Calculated properties

transition-state theory on rev-vdW-DF2//r²SCAN+rVV10 predicts that (cyclopentadienyl)trimethoxohafnium adsorbed on methylated a-SiO2 slab modeling SiOCH, bearing 2.8 Si-CH3 groups and 1.4 OH groups per nm² (1.45 nm² cell) (remark: not checked against measurements; one patch of a glass that a learned potential made; the slab may have a lower form) has a lg(k_des/s⁻¹), molecular desorption, T = 150 °C of 12.3.